DFT results

1. NH2- and NH-covered beta-phase Si3N4(0001) (6.0 and 6.0 per nm², respectively), surface N atom (bonded to Si, and to Mo of the adsorbate; accepting an H bond from N; level with the adsorbate-free surface's top heavy atom) beside the adsorbed product of the step N-MoF5* + NH3 → N-MoF4(NH2)* + HF (earlier: MoF6 binds at N-H and loses F as HF), coverage 0.67 per nm²: r2SCAN on r2SCAN+rVV10 geometries (remark: the product may have lower forms) ground-state QTAIM charge of N -1.45 e